{"formula": "monoclinic zirconia", "case": "defect pair of the Zr vacancy and the O vacancy, charge -1, spin 1/2, on the O site with 3 Zr at a mean 2.09 Å, about C1 symmetry, nucleus: Zr with 7 O at 2.06 to 2.26 Å, 2.22 Å from the atom with the most spin", "xc": "DD-PBE0 on HSE06 geometries", "remark": "this charge is never the stable one; the isotropic part lacks core polarization", "⁹¹Zr dipolar hyperfine term T (A∥ = a_iso + 2T) [MHz]": 0.26}
{"formula": "HfZrO4", "sg": "Pc", "case": "Al on Zr's site next to a vacancy of O, polar orthorhombic phase, Hf and Zr in alternate (001) planes, charge +2, spin 1/2, on the O site with 2 Hf and 2 Zr at a mean 2.19 Å, about C1 symmetry, nucleus: Zr with 7 O at 2.04 to 2.29 Å, 3.69 Å from the atom with the most spin", "xc": "DD-PBE0 on HSE06 geometries", "remark": "the isotropic part lacks core polarization", "⁹¹Zr dipolar hyperfine term T (A∥ = a_iso + 2T) [MHz]": -0.25}